We ran r²SCAN on HoAsO4 (space group I41/amd) and found that its mean Bader basin volume (Ho) is 12.4 Å³, its mean Bader basin volume (As) is 7.6 Å³ and its mean Bader basin volume (O) is 14.3 Å³.
We ran r²SCAN on Ca4ScPd5 (space group P4/mmm) and found that its mean Bader basin volume (Ca) is 13.5 Å³, its mean Bader basin volume (Sc) is 11.1 Å³ and its mean Bader basin volume (Pd) is 28.5 Å³.
We ran r²SCAN on ScNbRu2 (space group Fm-3m) and found that its mean Bader basin volume (Sc) is 9.4 Å³, its mean Bader basin volume (Nb) is 13.9 Å³ and its mean Bader basin volume (Ru) is 20.2 Å³.
We ran r²SCAN on Ni3Pt2Ga2 (space group C2/m) and found that its mean Bader basin volume (Ni) is 10.9 Å³, its mean Bader basin volume (Pt) is 18.3 Å³ and its mean Bader basin volume (Ga) is 10.9 Å³.
We ran r²SCAN on Sr2YZn4Si4 (space group Immm) and found that its mean Bader basin volume (Sr) is 18.2 Å³, its mean Bader basin volume (Y) is 17.4 Å³, its mean Bader basin volume (Zn) is 18.1 Å³ and its mean Bader basin volume (Si) is 24.0 Å³.
We ran r²SCAN on MgFe6P4 (space group P-6m2) and found that its mean Bader basin volume (Mg) is 5.2 Å³, its mean Bader basin volume (Fe) is 10.5 Å³ and its mean Bader basin volume (P) is 16.0 Å³.
When ScZr11 (space group P6/mmm) is calculated with r²SCAN, the mean Bader basin volume (Sc) is 14.2 Å³ and the mean Bader basin volume (Zr) is 24.2 Å³.
When Pt2AuZn2 (space group P4/mbm) is calculated with r²SCAN, the mean Bader basin volume (Pt) is 18.4 Å³, the mean Bader basin volume (Au) is 19.3 Å³ and the mean Bader basin volume (Zn) is 10.6 Å³.